Simulation summary

At the HSE06-D3(BJ)//r2SCAN+rVV10 level, the ligand transfer O* + SOCl2 → O-SOCl* + Cl*, which hands Cl to a top Ti atom (originally bonded to 5 O) on bare rutile TiO2(110) (1.15 nm² cell) (remark: not checked against measurements; sensitive to the slab's thickness) shows an adsorption energy of the reactant in the initial state, negative when bound of -1.10 eV and an energy of reaction, separated reactants to product of -2.29 eV.
According to optB88-vdW//rev-vdW-DF2, splitting of chemisorbed CH3CH2CH2 into adsorbed CH3CHCH2 and a hydrogen adatom on Si-terminated CoSi2(111) (remark: the same calculation in rev-vdW-DF2 missed its lab check) has an activation energy (Ea) relative to the adsorbed reactant state of 1.22 eV.
According to LAK with a full core hole on r2SCAN geometries, an O atom (neighbours Ga at 1.82 Å (which has 4 O), Zn at 2.01 Å (4 O), In at 2.08 Å (4 O); 2.77 Å from the defect) at an O vacancy (charge +2; the missing O was bonded to 1 Ga and 3 Zn; nearest metals Ga at 2.1 Å, Zn at 2.2 Å, Zn at 2.3 Å, Zn at 2.7 Å and Zn at 3.2 Å) in amorphous mixed oxide of indium, gallium and zinc in the atomic proportions 2:1:2 (1 eV broadening applied, energy calibrant: measured ZnO peak) (remark: not checked against measurements; a learned potential made the glass; includes a lasting rearrangement of the glass) has an O K-edge absorption cross section at the 1st of 3 peaks of 0.81 Mb, an O K-edge XANES peak height (absolute cross section, 2nd of 3 peaks) of 0.82 Mb and a peak absorption cross section σ_peak at the oxygen K edge (3rd peak out of 3) of 0.45 Mb.
At the transition-state theory on rev-vdW-DF2//r2SCAN+rVV10 level, tricarbonyl(trimethylenemethane)ruthenium adsorbed on a full inhibitor layer of butyl(dimethylamino)dimethylsilane (bound by SiMe2(nBu)(NMe2) + H* → SiC6H15* + C2H7N; 0.7 per nm²) on SiOCH model surface of methylated a-SiO2 (2.8 Si-CH3/nm², 1.4 OH/nm²) (A = 1.45 nm², P = 10 Pa) (remark: not checked against measurements; one patch of a glass that a learned potential made; the slab may have a lower form; with estimated vibrations) shows a log10(equilibrium coverage) of the molecularly adsorbed species at 250 °C, as a fraction of sites and with reactions neglected of -9.4.